Simulation summary

Crystal & Theory & Remark & Result \\
\hline
amorphous Co38Fe38B24 & r²SCAN & a learned potential made the glass & gravimetric density 7.745 g/cc; average number of nearest neighbors per atom 12.2; mean bond length 2.419 angstrom; energy of formation from the elements -0.0114 eV/atom \\
non-crystalline B$_{0.46}$N$_{0.46}$H$_{0.08}$ (2.595 g/cm3) & r²SCAN & a learned potential made the glass & dielectric constant κ (static) 7.59 \\